Calculated properties

DFT-r2SCAN gives cubic Cu3W (Pm-3m, #221) a density of states within about 0.2 eV of the Fermi energy of 1.184 states/eV per atom, a Fermi velocity averaged over the Fermi surface of 2.297 10⁵ m/s, a spin polarization around the Fermi energy of -48.60 %, a highest spin magnetic moment among all atomic sites of 0.772 μB and a Drude plasma energy ħω_p averaged over directions of 4.289 eV.
WC predicts that hexagonal AlV4C2P (P-6m2, #187) has a density of states within about 0.2 eV of the Fermi energy of 0.473 states/eV per atom.
rVV10 predicts that trigonal Zr2S2SeTe (P3m1, #156) has a density of states within about 0.2 eV of the Fermi energy of 0.276 states/eV per atom, a Hill shear modulus of 20.41 GPa, a Hill-averaged Young's modulus of 51.01 GPa, a C11 of 96.36 GPa, a C12 of 20.74 GPa and a C13 of 12.89 GPa.
vdW-DF-C09 predicts that tetragonal WNbVC3 (I4mm, #107) (ε = +1.5% along [100], all other strain components zero) has a density of states within about 0.2 eV of the Fermi energy of 0.478 states/eV per atom.